Computed values

| Crystal | Space group | System | Functional | Remark | Result |
|---|---|---|---|---|---|
| PF3(a) → PF2(a) + F(a) on the Rh(100) facet | - | - | rev-vdW-DF2 | not checked against measurements | reaction energy with each species adsorbed separately 0.05 eV |
| H-free a-SiO_xC_y with 9 at.% C (cell composition Si42C10O64) | - | reaction Si-C + H2S → Si-SH + H-C of one molecule with one Si-C bond, at one 2.05 Å bond picked for a low transition state, with the attacked Si bonded to 2 O and 2 C, and the leaving C to 4 Si at angles of 100°, 101° and 113° to the bond | r2SCAN on r2SCAN+rVV10 geometries | barely checked against measurements; the glass is a bond-switching model; probably about 0.2 eV too low, to judge by coupled cluster on molecules | E(TS) − E(free molecule) − E(empty glass) 1.88 eV; E_act with respect to the molecule's most favorable state next to the bond 2.04 eV |
| gas-phase dissociative ionization e⁻ + Mn(OH)(hfac) → Mn(OH)⁺ + hfac + 2 e⁻ | - | hfac: hexafluoroacetylacetonato | r2SCAN-D4//ωB97X-D3(BJ) | not checked against measurements | E_th (thermochemical, 0 K) 12.14 eV |
| monoclinic ZrO2 | - | H–Sc defect pair (H_i–Sc_Zr), charge +1, spin 1/2, about C1 symmetry, nucleus: O with 3 Zr at 2.02 to 2.24 Å, 2.77 Å from the atom with the most spin | HSE06 | a lower, rearranged state exists | ¹⁷O HFC principal value A_ii (lowest in magnitude) 0.11 MHz; principal component of A(¹⁷O) with the second-largest magnitude -0.29 MHz; ¹⁷O HFC principal value A_ii (greatest in magnitude) -25.0 MHz; core contribution to the ¹⁷O Fermi contact term 6.99 MHz |
| dissociation of adsorbed SiBr2 into SiBr* and Br* on Si-terminated Mo5Si3(110) | - | - | optB88-vdW//rev-vdW-DF2 | the same calculation in rev-vdW-DF2 missed its lab check | E_a from the adsorbed reactant 0.60 eV; transition-state energy referenced to the vapor-phase reactant -2.03 eV |
| HfSiO4 | I41/amd | Rh on Si's site | DD-RSH-CAM | - | d_min(Rh–O), q = -1 1.87 Å; rhodium displacement from the lattice site in the -1 charge state 0.29 Å; d_min(Rh–O), q = -2 1.91 Å; rhodium displacement from the lattice site in the -2 charge state 0.57 Å; d_min(Rh–O), q = -3 1.98 Å; rhodium displacement from the lattice site in the -3 charge state 0.74 Å |
| hydroxylated h-La2O3(0001) slab carrying 10.0 OH groups per nm² | - | band of the bend of OH bonded to three La (mixed with the bend of OH bonded to Hf and La; the 2nd highest in wavenumber of 4 such; one mode per cell) at the reacting site after the step O-H* + O-HfCl3* → (O)2HfCl2* + HCl (earlier: HfCl4 binds at O-H and loses Cl as HCl), 1.2 nm² cell | PBEsol | such values missed their lab check in r2SCAN+rVV10; one of several forms of this termination; the product may have lower forms | wave number (harmonic) 824 cm⁻¹ |
| H3PO4-mediated Si–O bond scission in the SiO2 model cluster Si(OSiH3)(OH)2-OSiH3 in water | - | 1 further explicit water, etchant at 1 mol/L, associative path | ωB97M-V/SMD//B3LYP-D4 | this method missed its lab check | gas-phase electronic component of the free-energy barrier at 25 °C -35.2 kJ/mol; continuum solvation term of the activation Gibbs energy ΔG‡ at 25 °C 44.8 kJ/mol; ΔZPE‡ at 25 °C 7.5 kJ/mol; thermal contribution to the activation enthalpy (excluding zero-point energy) at 25 °C -7.5 kJ/mol; entropic barrier −TΔS‡ at 25 °C 72.5 kJ/mol |
| a single Ge adatom on Ta(100) | - | - | r2SCAN+rVV10 | this method missed its lab check on barriers | adatom migration barrier for hopping in the most favorable direction 2.188 eV; exchange diffusion barrier with a surface atom 2.526 eV |
| bare W(110) slab | - | surface W atom (bonded to 10 W, and to Al of the adsorbate; level with the adsorbate-free surface's top heavy atom; one of 4 alike) beside the adsorbed product of the step AlMe2* → AlMe* + Me* (earlier: AlMe3 monomer dissociates at its bond to Me), coverage 0.88 per nm² | RPBE ΔSCF on r2SCAN+rVV10 geometries | its lab check passed, but had no case like this; the product may have lower forms | W 4f7/2 core-level binding energy (CLBE, Fermi-level reference, aligned to one measured peak) 30.96 eV; W 4f7/2 BE shift from the substrate signal -0.43 eV |
| the reaction MoO(OH)Br2* + H* → MoOBr2* + H2O* on Mo/Si-terminated tetragonal MoSi2(110) | - | - | harmonic transition-state theory on r2SCAN+rVV10//rev-vdW-DF2 | the same calculation in rev-vdW-DF2 missed its lab check on barriers; the saddle is only one stage's, and another may be higher; DFT didn't follow the whole path | log10 k_fwd (s⁻¹ per site, unit coverages) at 200 °C -6.8; log10 k_fwd (s⁻¹ per site, unit coverages) at 300 °C -3.4; log10 k_fwd (s⁻¹ per site, unit coverages) at 400 °C -0.9; log10 of the reverse rate constant in s⁻¹ at 300 °C, per site at unit coverages 0.6 |
| oxygen vacancy near the a-SiO2/β-Ga2O3(010) interface | - | 0.8 Å into the β-Ga2O3 from interface 1, at a site bonded to 2 Ga + 1 Si | HISS | one site in one model; includes a wider rearrangement of the stack; the same calculation in HSE06 missed its lab check | disproportionation energy U_eff for 2 D^q → D^(q+1) + D^(q−1), q = +1 -0.50 eV |
| a-SiO2 with a free-OH surface coverage of 1.4 groups/nm² | - | etch step (*O)SiF3 + H2O(g) → *OH + SiF3(OH)(g) (H2O breaking the last Si-O back bond; once the site has reacted with 2 HF), at the Si that starts bonded to F at 1.56, F at 1.57, F at 1.58 and O at 1.59 Å, whose 1.59 Å bond breaks, 1.45 nm² cell | rev-vdW-DF2//r2SCAN+rVV10 | r2SCAN+rVV10 missed its lab check on barriers; a higher saddle may lie on the way; one patch of a glass that a learned potential made; one site of one small amorphous model; the surface is metastable, as it has a lower form | E_act (adsorbed reactants → TS) 0.93 eV; TS energy relative to isolated reactants 0.39 eV; reverse activation barrier with respect to the adsorbed final state 0.90 eV |
| step in which adsorbed PtF6 and adsorbed Al react to give adsorbed PtF5 and adsorbed AlF on Pt(111) | - | - | RPBE//rev-vdW-DF2 | a lower minimum lies just before the saddle; no saddle was found on the path; the top lies below the separated reactants or products | peak energy of the proposed reaction pathway with respect to the separately adsorbed reactants -0.25 eV |
| gaseous Ru(CO)4(py) | - | name: tetracarbonyl(pyridine)ruthenium | ωB97M-V without VV10//ωB97X-D3(BJ) | - | molecular dipole moment 6.82 D |
| amorphous Si2N2O | - | reaction Si-N + CH3OH → Si-OCH3 + H-N of one molecule with one Si-N bond, at one 1.73 Å bond picked for a low transition state, with the attacked Si bonded to 1 O and 3 N, and the leaving N to 3 Si at angles of 93° and 156° to the bond | r2SCAN+rVV10 | not checked against measurements; a learned potential made the glass; other bonds change too | ΔE(free molecule + empty glass → pre-reaction complex) -0.12 eV |